First-principles data

| crystal | case | functional | remark | initial-state Zn 1s binding-energy shift (relative to its element's mean in the defect-free film) [eV] | initial-state Zn 1s binding-energy shift (relative to the same atom without the defect) [eV] |
|---|---|---|---|---|---|
| amorphous ternary oxide containing indium and zinc in a mole ratio of 1 to 3 | Zn atom (bonded to 4 O; 3.81 Å from the defect) at interstitial H (charge -1; as a hydroxyl; nearest metals In at 2.6 Å, Zn at 2.7 Å, In at 2.7 Å, Zn at 2.9 Å and Zn at 2.9 Å) | r2SCAN | not checked against measurements; a learned potential made the glass; it may ionize in a larger cell; metals trap two of the electrons, and in HSE06 such forms are almost never as stable as charge +1; includes a lasting rearrangement of the glass; without the cell's charged background, about 0.2 eV higher per unit of positive charge; with the core hole its sign may differ | 0.11 | -0.27 |
| amorphous ternary oxide containing indium and zinc in a mole ratio of 1 to 5 | Zn atom (bonded to 3 O and 1 H; to 4 O without the defect; 1.67 Å from the defect) at an O vacancy holding two H (charge 0; as two H on metals; the missing O was bonded to 4 Zn; nearest metals Zn at 1.9 Å, Zn at 1.9 Å, Zn at 2.3 Å, Zn at 2.4 Å and Zn at 3.1 Å) | r2SCAN | not checked against measurements; a learned potential made the glass; with the core hole its sign may differ | 0.83 | 0.82 |
| amorphous ternary oxide containing gallium and zinc in a mole ratio of 1 to 5 | Zn atom (bonded to 4 O; 3.59 Å from the defect) at interstitial H (charge -1; as H on metal; nearest metals Zn at 1.7 Å, Zn at 1.7 Å, Zn at 2.2 Å, Zn at 2.8 Å and Zn at 3.4 Å) | r2SCAN | not checked against measurements; a learned potential made the glass; usually not the lowest form at this charge; without the cell's charged background, about 0.2 eV higher per unit of positive charge; with the core hole its sign may differ | -0.52 | -0.27 |
| amorphous In-Zn oxide (In:Zn = 2:1) | Zn atom (bonded to 3 O; to 4 O without the defect; 2.39 Å from the defect) at an O vacancy with one H 3.1 Å away (charge -1; as H on metal; the missing O was bonded to 3 In; the metals nearest to the vacant site are In at 1.5 Å, In at 2.1 Å, In at 2.4 Å, Zn at 2.4 Å and In at 3.6 Å) | r2SCAN | not checked against measurements; a learned potential made the glass; it may ionize in a larger cell; metals trap two of the electrons, and in HSE06 such forms are almost never as stable as charge +1; includes a lasting rearrangement of the glass; without the cell's charged background, about 0.2 eV higher per unit of positive charge; with the core hole its sign may differ | 1.06 | 0.78 |
| amorphous ternary oxide containing gallium and zinc in a mole ratio of 1 to 1 | Zn atom (bonded to 4 O; 3.63 Å from the defect) at interstitial H (charge -1; as H on metal; nearest metals Zn at 1.7 Å, Ga at 1.8 Å, Zn at 3.1 Å, Zn at 3.2 Å and Ga at 3.2 Å) | r2SCAN | not checked against measurements; a learned potential made the glass; usually not the lowest form at this charge; without the cell's charged background, about 0.2 eV higher per unit of positive charge; with the core hole its sign may differ | -0.18 | 0.03 |